DFT results

Calculations on orthorhombic Sc2TiO5 (Pnma, No. 62) with HSE06 hybrid DFT yield a net magnetization of 0.00 μB/atom.

Calculations on ZnMoO4 (C2/m) with r2SCAN meta-GGA yield a net magnetization of 0.00 μB/atom.

Calculations on orthorhombic Ba2Gd2Co6B6Br (Amm2, No. 38) with r2SCAN meta-GGA (remark: the magnetic order is undecided) yield a net magnetization of 0.83 μB/atom.

Calculations on tetragonal Ca2LaMg2Si2O8(AsO4) (I4_1/acd, No. 142) with r2SCAN meta-GGA yield a net magnetization of 0.00 μB/atom.

Calculations on VW4Ge2Si (I4/mcm) with r2SCAN meta-GGA yield a net magnetization of 0.00 μB/atom.

With r2SCAN+rVV10, we obtain for orthorhombic Sr3Rh3Zn (Cmcm, No. 63) a net magnetization of 0.00 μB/atom.

Calculations on cubic Sc7C2O6 (Fm-3m, No. 225) with r2SCAN meta-GGA yield a net magnetization of 0.00 μB/atom.

Calculations on tetragonal CsIrGa4Sb2 (P4/mmm, No. 123) with r2SCAN meta-GGA yield a net magnetization of 0.00 μB/atom.

With r2SCAN+rVV10, we obtain for orthorhombic Li2Mg22N7F25 (Pmm2, No. 25) a net magnetization of 0.00 μB/atom.

With r2SCAN+rVV10, we obtain for Gd2SiO5 (P21/c) (remark: the magnetic order is undecided) a net magnetization of 0.00 μB/atom.

With DFT-LDA, we obtain for trigonal RhCu3H (P3m1, No. 156) a net magnetization of 0.00 μB/atom.

Calculations on trigonal Na2Y7 (P-3m1, No. 164) with r2SCAN+rVV10 (remark: the magnetic order is undecided) yield a net magnetization of 0.30 μB/atom.

With DFT (PBEsol), we obtain for monoclinic NbMoAs2S4 (P2_1/c, No. 14) a net magnetization of 0.00 μB/atom.

With HSE06 hybrid DFT, we obtain for orthorhombic ordered BaSr1.5Ca0.5SiO5 (Cmmm, No. 65) a net magnetization of 0.00 μB/atom.

Calculations on tetragonal RbLiO (I4_1/acd, No. 142) with HSE06 hybrid DFT yield a net magnetization of 0.00 μB/atom.

With r2SCANh, we obtain for triclinic RaCa7W7MoO32 (P1, No. 1) a net magnetization of 0.00 μB/atom.

With DFT (PBEsol), we obtain for tetragonal Cs2Zr9Ru12Al5Sb2 (P-4m2, No. 115) a net magnetization of 0.00 μB/atom.

With r2SCAN+rVV10, we obtain for TlNbF8 (P-1) a net magnetization of 0.00 μB/atom.

With r2SCAN+rVV10, we obtain for tetragonal Ti5Re3Cd2 (P4mm, No. 99) (remark: the magnetic order is undecided) a net magnetization of 0.14 μB/atom.

With rev-vdW-DF2, we obtain for monoclinic ordered W0.5Mo0.5S2 (Pc, No. 7) a net magnetization of 0.00 μB/atom.

With r2SCAN+rVV10, we obtain for rhombohedral Pt3Te2 (R-3m, No. 166) a net magnetization of 0.00 μB/atom.

Calculations on Hg4SeS3 (P-43m) with HSE06 hybrid DFT yield a net magnetization of 0.00 μB/atom.

With r2SCAN+rVV10, we obtain for Rb3NaSrCl6 (R-3c) a net magnetization of 0.00 μB/atom.

Calculations on tetragonal Na2Zn11S12 (P-4m2, No. 115) with r2SCAN+rVV10 yield a net magnetization of 0.00 μB/atom.

With r2SCAN+rVV10, we obtain for PbSn3Nb4O12F4 (P-1) a net magnetization of 0.00 μB/atom.

With HSE06 hybrid DFT, we obtain for cubic ordered In0.25Ga0.75N (P-43m, No. 215) a net magnetization of 0.00 μB/atom.

Calculations on CsTi3Sb3 (C2/m) with r2SCAN+rVV10 (remark: the magnetic order is undecided) yield a net magnetization of 0.00 μB/atom.

Calculations on tetragonal LiGaAl2As2Se2 (P-4m2, No. 115) with r2SCAN+rVV10 yield a net magnetization of 0.00 μB/atom.

With r2SCAN+rVV10, we obtain for Na6O2IBr (Fm-3m) a net magnetization of 0.00 μB/atom.

Calculations on triclinic Ca2Cu6Pt7AuO24 (P-1, No. 2) with r2SCAN+U (remark: the magnetic order is undecided) yield a net magnetization of 0.00 μB/atom.

Calculations on monoclinic ordered Sn0.5Ge0.5Se (Pm, No. 6) with vdW-DF3-opt2 yield a net magnetization of 0.00 μB/atom.

With r2SCAN meta-GGA, we obtain for orthorhombic V5B6 (Cmmm, No. 65) a net magnetization of 0.00 μB/atom.